Task: estimate the scalar-relativistic r2SCAN result for the isolated neutral Si–Cl diatomic system (lowest electronic state found, spin-unrestricted).
Answer: net number of unpaired electrons at 0.9 Å 1, net number of unpaired electrons at 1 Å 1, net number of unpaired electrons at 1.1 Å 1, net number of unpaired electrons at 1.2 Å 1, net number of unpaired electrons at 1.3 Å 1 and net number of unpaired electrons at 1.4 Å 1

Task: estimate the scalar-relativistic Hartree-Fock result for the isolated neutral In–La diatomic system (lowest electronic state found, spin-unrestricted) (remark: unlike r2SCAN's).
Answer: net number of unpaired electrons at 0.35 Å 2, net number of unpaired electrons at 0.6 Å 6, net number of unpaired electrons at 1 Å 2, net number of unpaired electrons at 2.2 Å 2 and net number of unpaired electrons at 2.4 Å 4

Task: estimate the scalar-relativistic Hartree-Fock result for the isolated neutral Sc–Pd diatomic system (lowest electronic state found, spin-unrestricted) (remark: unlike r2SCAN's).
Answer: net number of unpaired electrons at 0.45 Å 3

Q: What does scalar-relativistic r2SCAN give for the isolated neutral Si–Hg diatomic system (lowest electronic state found, spin-unrestricted)?
A: The net number of unpaired electrons at 0.6 Å is 0.00, the net number of unpaired electrons at 0.7 Å is 0.00, the net number of unpaired electrons at 0.8 Å is 0.00, the net number of unpaired electrons at 0.9 Å is 2, the net number of unpaired electrons at 1 Å is 2 and the net number of unpaired electrons at 1.1 Å is 2.

Task: estimate the scalar-relativistic r2SCAN result for the isolated neutral Kr–Pt diatomic system (lowest electronic state found, spin-unrestricted).
Answer: net number of unpaired electrons at 0.35 Å 4, net number of unpaired electrons at 0.4 Å 2, net number of unpaired electrons at 0.45 Å 0.00, net number of unpaired electrons at 0.5 Å 0.00, net number of unpaired electrons at 0.6 Å 0.00 and net number of unpaired electrons at 0.7 Å 0.00

Q: What does scalar-relativistic LDA give for the isolated neutral B–Si diatomic system (lowest electronic state found, spin-unrestricted) (remark: unlike r2SCAN's)?
A: The net number of unpaired electrons at 1.5 Å is 1.

Q: What does scalar-relativistic Hartree-Fock give for the isolated neutral Cu–Cs diatomic system (lowest electronic state found, spin-unrestricted) (remark: unlike r2SCAN's)?
A: The net number of unpaired electrons at 0.6 Å is 2.

Q: What does scalar-relativistic r2SCAN give for the isolated neutral Ne–Ti diatomic system (lowest electronic state found, spin-unrestricted)?
A: The net number of unpaired electrons at 0.5 Å is 2, the net number of unpaired electrons at 0.6 Å is 2, the net number of unpaired electrons at 0.7 Å is 2, the net number of unpaired electrons at 0.8 Å is 2, the net number of unpaired electrons at 0.9 Å is 2 and the net number of unpaired electrons at 1 Å is 2.

Q: What does scalar-relativistic r2SCAN give for the isolated neutral B–Br diatomic system (lowest electronic state found, spin-unrestricted)?
A: The net number of unpaired electrons at 0.4 Å is 2, the net number of unpaired electrons at 0.45 Å is 2, the net number of unpaired electrons at 0.5 Å is 2, the net number of unpaired electrons at 0.6 Å is 2, the net number of unpaired electrons at 0.7 Å is 2 and the net number of unpaired electrons at 0.8 Å is 0.00.

Task: estimate the scalar-relativistic r2SCAN result for the isolated neutral Mn–Kr diatomic system (lowest electronic state found, spin-unrestricted).
Answer: net number of unpaired electrons at 2 Å 5, net number of unpaired electrons at 2.2 Å 5, net number of unpaired electrons at 2.4 Å 5, net number of unpaired electrons at 2.6 Å 5, net number of unpaired electrons at 2.8 Å 5 and net number of unpaired electrons at 3 Å 5

Q: What does scalar-relativistic r2SCAN give for the isolated neutral Na–Bi diatomic system (lowest electronic state found, spin-unrestricted)?
A: The net number of unpaired electrons at 2.4 Å is 2 and the net number of unpaired electrons at 2.6 Å is 2.

Q: What does scalar-relativistic Hartree-Fock give for the isolated neutral Ga–Nb diatomic system (lowest electronic state found, spin-unrestricted) (remark: unlike r2SCAN's)?
A: The net number of unpaired electrons at 0.3 Å is 2, the net number of unpaired electrons at 0.35 Å is 2, the net number of unpaired electrons at 1.6 Å is 6 and the net number of unpaired electrons at 1.8 Å is 6.

Q: What does scalar-relativistic CCSD(T) give for an isolated pair of neutral Te and W atoms (lowest electronic state found, spin-unrestricted) (remark: unlike r2SCAN's)?
A: The net number of unpaired electrons at 1.6 Å is 2 and the net number of unpaired electrons at 1.8 Å is 2.

Task: estimate the scalar-relativistic LDA result for the isolated neutral Mn–Au diatomic system (lowest electronic state found, spin-unrestricted) (remark: unlike r2SCAN's).
Answer: net number of unpaired electrons at 0.5 Å 0.00, net number of unpaired electrons at 1.3 Å 2 and net number of unpaired electrons at 1.6 Å 4

Task: estimate the scalar-relativistic CCSD(T) result for an isolated pair of neutral Be and Cs atoms (lowest electronic state found, spin-unrestricted) (remark: unlike r2SCAN's).
Answer: net number of unpaired electrons at 0.45 Å 1, net number of unpaired electrons at 0.5 Å 1 and net number of unpaired electrons at 2 Å 1

Task: estimate the scalar-relativistic Hartree-Fock result for an isolated pair of neutral I and Hf atoms (lowest electronic state found, spin-unrestricted) (remark: unlike r2SCAN's).
Answer: net number of unpaired electrons at 0.4 Å 3 and net number of unpaired electrons at 1.3 Å 5

Task: estimate the scalar-relativistic r2SCAN result for an isolated pair of neutral Tc atoms (lowest electronic state found, spin-unrestricted).
Answer: net number of unpaired electrons at 1.6 Å 2 and net number of unpaired electrons at 1.8 Å 2

Q: What does scalar-relativistic PBE0 give for an isolated pair of neutral La and Au atoms (lowest electronic state found, spin-unrestricted) (remark: unlike r2SCAN's)?
A: The net number of unpaired electrons at 0.8 Å is 4.

Q: What does scalar-relativistic Hartree-Fock give for an isolated pair of neutral Rb and Ta atoms (lowest electronic state found, spin-unrestricted) (remark: unlike r2SCAN's)?
A: The net number of unpaired electrons at 1.2 Å is 4, the net number of unpaired electrons at 2 Å is 6, the net number of unpaired electrons at 2.2 Å is 6, the net number of unpaired electrons at 2.4 Å is 6 and the net number of unpaired electrons at 2.6 Å is 6.

Task: estimate the scalar-relativistic LDA result for an isolated pair of neutral Cr and Fe atoms (lowest electronic state found, spin-unrestricted) (remark: unlike r2SCAN's).
Answer: net number of unpaired electrons at 0.2 Å 0.00

Task: estimate the scalar-relativistic r2SCAN result for the isolated neutral Lu–Au diatomic system (lowest electronic state found, spin-unrestricted).
Answer: net number of unpaired electrons at 1.1 Å 2, net number of unpaired electrons at 1.2 Å 2, net number of unpaired electrons at 1.3 Å 2, net number of unpaired electrons at 1.4 Å 2, net number of unpaired electrons at 1.5 Å 2 and net number of unpaired electrons at 1.6 Å 0.00

Q: What does scalar-relativistic r2SCAN give for an isolated pair of neutral Nb and Xe atoms (lowest electronic state found, spin-unrestricted)?
A: The net number of unpaired electrons at 1.4 Å is 5, the net number of unpaired electrons at 1.5 Å is 5, the net number of unpaired electrons at 1.6 Å is 5, the net number of unpaired electrons at 1.8 Å is 5, the net number of unpaired electrons at 2 Å is 5 and the net number of unpaired electrons at 2.2 Å is 5.

Task: estimate the scalar-relativistic r2SCAN result for the isolated neutral Pd–La diatomic system (lowest electronic state found, spin-unrestricted).
Answer: net number of unpaired electrons at 0.35 Å 1, net number of unpaired electrons at 0.4 Å 1, net number of unpaired electrons at 0.45 Å 3, net number of unpaired electrons at 0.5 Å 3, net number of unpaired electrons at 0.6 Å 5 and net number of unpaired electrons at 0.7 Å 3

Task: estimate the scalar-relativistic PBE0 result for the isolated neutral Se–Mo diatomic system (lowest electronic state found, spin-unrestricted) (remark: unlike r2SCAN's).
Answer: net number of unpaired electrons at 0.3 Å 2, net number of unpaired electrons at 1.4 Å 2, net number of unpaired electrons at 1.5 Å 2 and net number of unpaired electrons at 1.6 Å 2

Q: What does scalar-relativistic r2SCAN give for the isolated neutral B–Rb diatomic system (lowest electronic state found, spin-unrestricted)?
A: The net number of unpaired electrons at 0.9 Å is 2, the net number of unpaired electrons at 1 Å is 2, the net number of unpaired electrons at 1.1 Å is 2, the net number of unpaired electrons at 1.2 Å is 2, the net number of unpaired electrons at 1.3 Å is 2 and the net number of unpaired electrons at 1.4 Å is 2.

Q: What does scalar-relativistic r2SCAN give for the isolated neutral Sr–Ag diatomic system (lowest electronic state found, spin-unrestricted) (remark: spin-contaminated, so the true ground state's may differ)?
A: The net number of unpaired electrons at 0.4 Å is 1.

Q: What does scalar-relativistic ωB97M-V give for the isolated neutral Nb–Ba diatomic system (lowest electronic state found, spin-unrestricted) (remark: unlike r2SCAN's)?
A: The net number of unpaired electrons at 1.2 Å is 1, the net number of unpaired electrons at 1.8 Å is 1 and the net number of unpaired electrons at 2.2 Å is 1.

Q: What does scalar-relativistic CCSD(T) give for the isolated neutral As–Tc diatomic system (lowest electronic state found, spin-unrestricted) (remark: unlike r2SCAN's)?
A: The net number of unpaired electrons at 0.5 Å is 0.00, the net number of unpaired electrons at 1.3 Å is 0.00, the net number of unpaired electrons at 2 Å is 2 and the net number of unpaired electrons at 2.2 Å is 2.

Task: estimate the scalar-relativistic CCSD(T) result for the isolated neutral Ar–Mn diatomic system (lowest electronic state found, spin-unrestricted) (remark: unlike r2SCAN's).
Answer: net number of unpaired electrons at 1.5 Å 5

Task: estimate the scalar-relativistic PBE0 result for the isolated neutral N–Lu diatomic system (lowest electronic state found, spin-unrestricted) (remark: unlike r2SCAN's).
Answer: net number of unpaired electrons at 1.3 Å 0.00, net number of unpaired electrons at 1.4 Å 0.00, net number of unpaired electrons at 1.5 Å 2 and net number of unpaired electrons at 1.6 Å 2

Task: estimate the scalar-relativistic r2SCAN result for the isolated neutral B–Sn diatomic system (lowest electronic state found, spin-unrestricted).
Answer: net number of unpaired electrons at 0.4 Å 1, net number of unpaired electrons at 0.45 Å 1, net number of unpaired electrons at 0.5 Å 1, net number of unpaired electrons at 0.6 Å 1, net number of unpaired electrons at 0.7 Å 1 and net number of unpaired electrons at 0.8 Å 1

Q: What does scalar-relativistic r2SCAN give for an isolated pair of neutral In and Tl atoms (lowest electronic state found, spin-unrestricted)?
A: The net number of unpaired electrons at 0.4 Å is 2, the net number of unpaired electrons at 0.45 Å is 0.00, the net number of unpaired electrons at 0.5 Å is 0.00, the net number of unpaired electrons at 0.6 Å is 2, the net number of unpaired electrons at 0.7 Å is 0.00 and the net number of unpaired electrons at 0.8 Å is 0.00.